Simulation summary

According to HSE06, the (100) surface of SrFe2NAs (Cmcm) (5.8 Å film) (remark: doubtful) has a work function of 3.4 eV.
According to PBEsol, the (001) facet of monoclinic Sr2O5I (C2) (d_slab = 11.3 Å) has a work function of 3.7 eV.
According to r2SCAN+SOC, the (101) facet of tetragonal intermetallic Nb4VGa3 (I4/mcm) (d_slab = 4.4 Å) has a work function of 3.9 eV.
According to HSEsol+SOC, the (100) facet of orthorhombic ZrWGe (zirconium tungsten germanide) (Pnma) (d_slab = 14.0 Å) has a work function of 3.1 eV.
At the PBEsol level, the (10-10) facet of hexagonal intermetallic RhZn2Al6 (P-62m) (d_slab = 12.3 Å) shows a work function of 4.5 eV.
At the r²SCAN level, the (100) facet of orthorhombic LaRu2GeN (Cmcm) (d_slab = 5.9 Å) shows a work function of 3.9 eV.
At the PBEsol level, a thin (001)-oriented layer of thulium (around 8 angstroms thick, outermost thulium swapped out for yttrium) shows a work function of 3.0 eV.
According to HSE06, the (001) facet of tetragonal intermetallic MnGaSn (I4/mmm) (d_slab = 12.2 Å) (remark: doubtful) has a work function of 4.7 eV.
At the r²SCAN level, the (110) surface of Mg4ScRh5 (P4/mmm) (8.8 Å film) shows a work function of 4.2 eV.
According to PBEsol, a thin (100)-oriented layer of SrPd2Si2 (strontium palladium silicide) (around 8 angstroms thick, outermost palladium swapped out for copper) has a work function of 3.9 eV.
At the HSEsol level, a thin (110)-oriented layer of intermetallic ThIrBi (around 7 angstroms thick, outermost thorium swapped out for yttrium) (remark: doubtful: this k-mesh is coarse for a metal) shows a work function of 3.8 eV.
According to HSE06, the (010) facet of orthorhombic intermetallic Mg2ScSn3 (Cmmm) (d_slab = 7.1 Å) (remark: doubtful) has a work function of 4.0 eV.